adsorbed Al(CH₃)₂Br on Mo(111) was studied in detailed balance with unit sticking on rev-vdW-DF2 (remark: this method missed its lab check on binding energies), where its log10 of the desorption rate constant in s⁻¹ (200 °C) equals -16.8, its log10 of the desorption rate constant in s⁻¹ (300 °C) equals -10.6 and its log10 of the desorption rate constant in s⁻¹ (400 °C) equals -6.3.